Al₃BO₆ (#31) by r²SCAN+U -> formation energy -3.17 eV per atom
Cs₂CdGeTe₄ (#121) by HSE06 -> calculated least direct gap 1.93 eV